crystal	system	functional	remark	result
amorphous ternary oxide containing indium and zinc in a mole ratio of 1 to 3	O atom (bonded to 1 In and 4 Zn; 3.37 Å from the defect) at an O vacancy (charge +2; the missing O was bonded to 4 Zn; nearest metals Zn at 1.9 Å, Zn at 2.1 Å, Zn at 2.4 Å, Zn at 2.9 Å and Zn at 2.9 Å)	HSE06 on r2SCAN geometries	such values missed their lab check; a learned potential made the glass	¹⁷O QCC (C_Q) 1.34 MHz
amorphous InGaZnO_x (In/Ga/Zn molar ratio 3/1/1)	O atom (bonded to 3 In; 3.78 Å from the defect) at interstitial H (charge -1; as H on metal; nearest metals In at 1.8 Å, In at 2.3 Å, In at 2.7 Å, In at 3.0 Å and Ga at 3.2 Å)	LAK on r2SCAN geometries	such values missed their lab check; a learned potential made the glass; usually not the lowest form at this charge	¹⁷O QCC (C_Q) 5.22 MHz
amorphous ternary oxide containing gallium and zinc in a mole ratio of 2 to 1	O atom (bonded to 3 Ga; 3.16 Å from the defect) at interstitial H (charge -1; as a hydroxyl; nearest metals Ga at 2.5 Å, Zn at 2.6 Å, Ga at 2.7 Å, Zn at 2.7 Å and Zn at 2.9 Å)	HSE06 on r2SCAN geometries	such values missed their lab check; a learned potential made the glass; metals trap two of the electrons; includes a lasting rearrangement of the glass	¹⁷O QCC (C_Q) 5.88 MHz
amorphous-phase Ga2O3	O atom (bonded to 3 Ga at 1.85 to 2.01 Å), undefected host, quenched structure no. 8	r²SCAN	such values missed their lab check; a learned potential made the glass	¹⁷O QCC (C_Q) 5.66 MHz; quadrupolar asymmetry parameter ηQ 0.21
amorphous InGaZnO_x (In/Ga/Zn molar ratio 1/4/1)	O atom (bonded to 3 Ga; 2.85 Å from the defect) at an O vacancy holding two H (charge 0; as two H on metals; the missing O was bonded to 1 In, 1 Ga and 1 Zn; nearest metals Ga at 1.7 Å, Zn at 2.1 Å, In at 2.3 Å, Ga at 3.3 Å and Ga at 3.7 Å)	LAK on r2SCAN geometries	such values missed their lab check; a learned potential made the glass	¹⁷O QCC (C_Q) 4.28 MHz
amorphous In-Ga-Zn oxide (In:Ga:Zn = 1:2:1)	O atom (bonded to 2 In and 2 Ga; 2.84 Å from the defect) at an O vacancy holding one H (charge +1; as H on metal; the missing O was bonded to 1 In and 2 Ga; nearest metals Ga at 1.9 Å, In at 2.1 Å, Ga at 2.4 Å, Zn at 2.8 Å and In at 3.6 Å)	r²SCAN	such values missed their lab check; a learned potential made the glass	¹⁷O QCC (C_Q) -2.32 MHz; quadrupolar asymmetry parameter ηQ 0.56
amorphous InGaZnO_x (In/Ga/Zn molar ratio 1/3/6)	O atom (bonded to 1 In, 1 Ga and 1 Zn; 3.88 Å from the defect) at interstitial H (charge +1; as a hydroxyl; nearest metals Zn at 2.5 Å, Ga at 2.7 Å, In at 2.8 Å, Zn at 3.0 Å and Zn at 3.1 Å)	r²SCAN	such values missed their lab check; a learned potential made the glass	¹⁷O QCC (C_Q) 5.56 MHz; quadrupolar asymmetry parameter ηQ 0.14
amorphous In-Zn oxide (In:Zn = 2:1)	O atom (bonded to 2 In and 2 Zn; 3.50 Å from the defect) at an O vacancy (charge +2; the missing O was bonded to 2 In and 1 Zn; nearest metals In at 2.4 Å, Zn at 2.6 Å, In at 2.8 Å, In at 3.0 Å and In at 3.1 Å)	HSE06 on r2SCAN geometries	such values missed their lab check; a learned potential made the glass	¹⁷O QCC (C_Q) 2.32 MHz
amorphous ternary oxide containing indium and gallium in a mole ratio of 1 to 5	O atom (bonded to 4 Ga; 2.86 Å from the defect) at an O vacancy holding one H (charge +1; as H on metal; the missing O was bonded to 3 Ga; nearest metals Ga at 1.8 Å, Ga at 2.0 Å, Ga at 2.1 Å, Ga at 3.1 Å and Ga at 3.6 Å)	HSE06 on r2SCAN geometries	such values missed their lab check; a learned potential made the glass	¹⁷O QCC (C_Q) -5.15 MHz
amorphous In-Ga oxide (In:Ga = 3:1)	O atom (bonded to 4 In at 2.09 to 2.25 Å) (the lower in coupling of 2 such), defect-free, quenched sample 8	r²SCAN	such values missed their lab check; a learned potential made the glass	¹⁷O QCC (C_Q) -1.68 MHz; quadrupolar asymmetry parameter ηQ 0.73
amorphous ternary oxide containing gallium and zinc in a mole ratio of 1 to 5	O atom (bonded to 1 Ga and 3 Zn at 1.87 to 2.28 Å), undefected host, quenched structure no. 6	HSE06 on r2SCAN geometries	such values missed their lab check; a learned potential made the glass	¹⁷O QCC (C_Q) 3.39 MHz
amorphous ternary oxide containing indium and zinc in a mole ratio of 5 to 1	O atom (bonded to 4 In; 2.79 Å from the defect) at an O vacancy holding one H (charge -1; as H on metal; the missing O was bonded to 4 In; nearest metals In at 2.0 Å, In at 2.2 Å, In at 2.3 Å, In at 2.4 Å and Zn at 3.3 Å)	r²SCAN	such values missed their lab check; a learned potential made the glass; it may ionize in a larger cell; metals trap two of the electrons, and in HSE06 such forms are almost never as stable as charge +1	¹⁷O QCC (C_Q) 2.37 MHz; quadrupolar asymmetry parameter ηQ 0.71
amorphous ternary oxide containing gallium and zinc in a mole ratio of 1 to 2	O atom (bonded to 1 Ga and 3 Zn; 3.94 Å from the defect) at an O vacancy (charge 0; the missing O was bonded to 1 Ga and 3 Zn; nearest metals Zn at 1.7 Å, Zn at 1.8 Å, Zn at 1.9 Å, Ga at 3.0 Å and Zn at 3.2 Å)	LAK on r2SCAN geometries	such values missed their lab check; a learned potential made the glass; includes a lasting rearrangement of the glass	¹⁷O QCC (C_Q) -2.58 MHz
amorphous ternary oxide containing indium and gallium in a mole ratio of 1 to 1	O atom (of a hydroxyl; neighbours Ga at 1.92 Å (which has 4 O), In at 2.14 Å (5 O); H at 1.007 Å; 1.01 Å from the defect) at interstitial H (charge -1; as a hydroxyl; nearest metals Ga at 2.3 Å, Ga at 2.5 Å, In at 2.5 Å, In at 3.2 Å and In at 3.2 Å)	LAK on r2SCAN geometries	such values missed their lab check; a learned potential made the glass; metals trap two of the electrons, and in HSE06 such forms are almost never as stable as charge +1; includes a lasting rearrangement of the glass	¹⁷O QCC (C_Q) 5.28 MHz; quadrupolar asymmetry parameter ηQ 0.83
amorphous InGaZnO_x (In/Ga/Zn molar ratio 4/1/1)	O atom (bonded to 2 In and 2 Zn; 3.33 Å from the defect) at an O vacancy holding two H (charge +2; as one H on metal and a hydroxyl; the missing O was bonded to 4 In; nearest metals In at 2.1 Å, In at 2.3 Å, In at 2.5 Å, In at 2.6 Å and Ga at 3.3 Å)	HSE06 on r2SCAN geometries	such values missed their lab check; a learned potential made the glass	¹⁷O QCC (C_Q) -1.81 MHz
amorphous InGaZnO_x (In/Ga/Zn molar ratio 1/1/2)	O atom (bonded to 3 Zn; to 1 In and 3 Zn without the defect; 3.08 Å from the defect) at an O vacancy with one H 3.4 Å away (charge -1; as H on metal; the missing O was bonded to 1 Ga and 3 Zn; the metals nearest to the vacant site are Zn at 1.5 Å, Ga at 1.6 Å, Zn at 2.8 Å, Zn at 3.3 Å and Zn at 3.4 Å)	HSE06 on r2SCAN geometries	such values missed their lab check; a learned potential made the glass; metals trap two of the electrons, and in HSE06 such forms are almost never as stable as charge +1	¹⁷O QCC (C_Q) 4.88 MHz